Within ωB97X-D3(BJ), gaseous Fe(CO)4(SMe2)⁺ (doublet, cation of: tetracarbonyl(dimethyl sulfide)iron) is found to have a Hirshfeld charge of the iron atom of 0.02 e, a lowest CO ligand charge (Hirshfeld) of 0.11 e, a most positive carbonyl ligand charge (Hirshfeld) of 0.15 e, a Hirshfeld charge on the dimethyl sulfide ligand of 0.43 e, a Fe Hirshfeld spin population of 0.90 and a lowest spin population on any one carbonyl ligand from Hirshfeld analysis of 0.01.
Within ωB97X-D3(BJ), gaseous FeF2(CO)2⁺ (sextet, cation of: dicarbonyldifluoroiron) (remark: a ground state's spin is unsure) is found to have a Hirshfeld charge of the iron atom of 0.75 e, a partial charge per F atom (Hirshfeld) of -0.19 e, a charge per CO ligand (Hirshfeld) of 0.31 e, a Fe Hirshfeld spin population of 4.15, a Hirshfeld spin population per F atom of 0.34 and a Hirshfeld spin population ρs of each carbonyl of 0.08.
Within ωB97X-D3(BJ), gaseous FeBr2(CO)2⁺ (sextet, cation of: dibromodicarbonyliron) (remark: a ground state's spin is unsure) is found to have a Hirshfeld charge of the iron atom of 0.42 e, a partial charge per Br atom (Hirshfeld) of 0.03 e, a charge per CO ligand (Hirshfeld) of 0.27 e, a Fe Hirshfeld spin population of 3.88, a Hirshfeld spin population per Br atom of 0.49 and a Hirshfeld spin population ρs of each carbonyl of 0.07.
Within ωB97X-D3(BJ), gaseous FeCl2(CO)3⁺ (sextet, cation of: tricarbonyldichloroiron) (remark: a ground state's spin is unsure) is found to have a Hirshfeld charge of the iron atom of 0.45 e, a partial charge per Cl atom (Hirshfeld) of -0.06 e, a lowest CO ligand charge (Hirshfeld) of 0.21 e, a most positive carbonyl ligand charge (Hirshfeld) of 0.25 e, a Fe Hirshfeld spin population of 3.97 and a Hirshfeld spin population per Cl atom of 0.41.
Within ωB97X-D3(BJ), gaseous Fe(C2Me2)(CO)3⁺ (quartet, cation of: (2-butyne)tricarbonyliron) (remark: a ground state's spin is unsure) is found to have a Hirshfeld charge of the iron atom of 0.16 e, a Hirshfeld charge on the 2-butyne ligand of 0.32 e, a lowest CO ligand charge (Hirshfeld) of 0.15 e, a most positive carbonyl ligand charge (Hirshfeld) of 0.19 e, a Fe Hirshfeld spin population of 2.75 and a Hirshfeld spin population on the 2-butyne ligand of 0.1.